monoclinic PdSnSe4 [P21/c] by HSE (remark: doubtful: it includes the strain energy of another functional's geometry) -> total energy with respect to the C2/m structure 131.2 meV/atom
low-temperature monoclinic BaBiO3 [P21/c] by GGA-PBEsol -> total energy with respect to the C2/m structure -0.59 meV/atom, D(E) averaged from about 0.4 eV below to about 0.4 eV above EF 0.109 states/eV per atom
trigonal SrHOCl [P3m1] by optB88-vdW -> total energy with respect to the C2/m structure 17.75 meV/atom
orthorhombic CrAs2 [Pnnm] by PBEsol+SOC (remark: not the ground state; doubtful: it includes the strain energy of another functional's geometry) -> total energy with respect to the C2/m structure 138.3 meV/atom
hexagonal SrP [P63/mmc], started as NiAs type by HSE (remark: doubtful: it includes the strain energy of another functional's geometry) -> total energy with respect to the C2/m structure 347.4 meV/atom
GeO2 [I41/amd] by GGA-PBEsol (remark: doubtful: two programs disagree under PBEsol) -> total energy with respect to the C2/m structure -62.19 meV/atom
monoclinic AsSb [P21/m] by LDA (VWN) (remark: doubtful: it includes the strain energy of another functional's geometry) -> total energy with respect to the C2/m structure 118.9 meV/atom
monoclinic SbSe2 [C2/m], started as C2 by HSE06+D3(BJ) (remark: doubtful: it includes the strain energy of another functional's geometry) -> total energy with respect to the C2/m structure -0.22 meV/atom
cubic SbS2 [Pa-3] by DFT-LDA (remark: doubtful: it includes the strain energy of another functional's geometry) -> total energy with respect to the C2/m structure 223.6 meV/atom
trigonal YCuS2 [P3m1] by optB86b-vdW (remark: doubtful: it includes the strain energy of another functional's geometry) -> total energy with respect to the C2/m structure 2.42 meV/atom
orthorhombic Ti5Ir [Cmmm] by HSE (remark: doubtful: it includes the strain energy of another functional's geometry) -> total energy with respect to the C2/m structure 21.61 meV/atom
rhombohedral Ta4Mo3 [R3m] by TM (remark: doubtful: it includes the strain energy of another functional's geometry) -> total energy with respect to the C2/m structure 59.81 meV/atom